Simulation summary

ordered Hf<sub>0.5</sub>Ti<sub>0.5</sub>Se<sub>2</sub> (space group P2/m, no. 10) by HSE06+D3 -> heat of formation -1.38 eV per atom